1. D03 Co3Fe: PET-OMat-S (machine-learned potential) mixing energy relative to Fe and Co in the Im-3m structure -49.12 meV/atom